compound, symmetry, system, theory, computed band gap [eV]
Sn₄Se₅, I4/m, sheared by +1.5% between the [100] and [001] axes, r2SCAN meta-GGA, 0.00